Task: estimate the DFT-r2SCAN result for the (100) surface of RbCa₂Cl₅ in Immm (6.3 Å film).
Answer: conduction band minimum below the vacuum level 1.87 eV

Q: What does DFT-HSE06 give for the (100) surface of BaLaS₂F in P4/nmm (8.3 Å film)?
A: The conduction band minimum below the vacuum level is 3.23 eV.

Q: What does DFT (LDA) give for the (010) surface of GaAlTe₃ in Cc (18.9 Å film)?
A: The conduction band minimum below the vacuum level is 4.56 eV.

Task: estimate the SCAN result for the Sr_Ca defect in a sheet of CaHI (25% Sr).
Answer: conduction band minimum below the vacuum level 2.53 eV

Task: estimate the rVV10 result for a two-dimensional crystal of SnH₂F₂ in P2₁ (1 layer).
Answer: conduction band minimum below the vacuum level 2.00 eV

Task: estimate the DFT-r2SCAN result for a thin (101)-oriented layer of Ca₃W₂N₆ (about 8 Å thick (on the ordered crystal's own axes), with P for the outermost N).
Answer: conduction band minimum below the vacuum level 4.24 eV

Task: estimate the DFT-PBEsol result for the (010) surface of In₂SnTeO₈ in Cmmm (7.0 Å film).
Answer: conduction band minimum below the vacuum level 6.32 eV

Task: estimate the DFT-r2SCAN result for the (010) surface of alpha-PbO2-type MgF₂ (11.1 Å film).
Answer: conduction band minimum below the vacuum level 1.55 eV

Q: What does DFT (LDA) give for the (100) surface of GaAl4As5 in I-4m2 (6.0 Å film)?
A: The conduction band minimum below the vacuum level is 5.03 eV.

Task: estimate the HISS result for a two-dimensional crystal of ZrSnS₄ in Pmc2₁ (1 layer).
Answer: conduction band minimum below the vacuum level 6.13 eV

Task: estimate the DFT-HSE06 result for the (010) surface of BaMgF4 in Cmc21 (21.9 Å film).
Answer: conduction band minimum below the vacuum level 0.85 eV

Q: What does r2SCAN+SOC give for the (100) surface of NaBaAgSnSe₄ in I-4 (3.7 Å film)?
A: The conduction band minimum below the vacuum level is 3.76 eV.